Calculated properties

rev-vdW-DF2 gives the reaction Ru(Me-amd)2(CO)2* → Ru(Me-amd)(CO)2* + Me-amd* on Ru(0001) precovered with 5.0 CH3 per nm² (1.59 nm² cell, Me-amd: N,N'-dimethylacetamidinate) (remark: DFT didn't follow the whole path) a Ru-N distance in the transition state (breaking bond) of 2.61 Å, a magnitude of the transition state's imaginary frequency (rigid slab) of 65 cm-1, a net Bader charge on the adsorbate in the transition state of -1.38 e and a zero-point correction to the forward barrier of -0.01 eV.